- (10-10) Bi$_2$ZnSc$_6$ surface (space group P-62m), 6.7 Å thick: HSE computed band gap 0.00 eV
- TaNbMo2 (space group P4/mmm), W substituting for Mo, 25% W: DFT-LDA density of states within about 0.4 eV of the Fermi level 0.659 states/eV per atom
- SnZrTe$_3$S, sheet: r²SCAN computed band gap 0.00 eV
- ADP (H$_6$PNO$_4$) (space group I-42d), Ge$_{\mathrm{P}}$ defect, site fraction 1/4: SevenNet-l3i5 (machine-learned potential) (remark: doubtful: it relaxed to a cell whose proportions differ from the given one's by over 8%) substitution energy 3.89 eV
- Cs2Li2SeS (space group P-1): HSE computed band gap 2.97 eV
- NiPt$_2$Co (space group R-3m): EAM (force field) bulk modulus 222 GPa
- MgCN$_2$, (11-20) film, with a thickness of about 8 Å: HISS+SOC computed smallest direct gap 5.066 eV
- (110) GaCu$_2$Ti$_3$ surface (space group P4/mmm), 7.9 Å thick: GGA-PBEsol work function 4.02 eV
- Al$_7$Sr$_2$Si (space group P-4m2), Sr$_{\mathrm{i}}^{0}$ defect, 40-atom supercell, elemental reference states: r²SCAN formation energy 3.80 eV
- KNaSmNbO5 (space group P4/nmm): GGA-PBEsol lattice constant a 5.646 Å, lattice constant c 8.240 Å
- 1T-SiTe$_2$, Ni$_{\mathrm{Si}}$ defect, site fraction 1/9: r²SCAN+rVV10 lattice constant a 3.762 Å, mean distance from the doped site to its 6 nearest neighbours 2.605 Å, change in volume per atom -1.599 %
- MoVSb$_4$ (space group Cm): r²SCAN+SOC density of states within about 0.4 eV of the Fermi level 0.481 states/eV per atom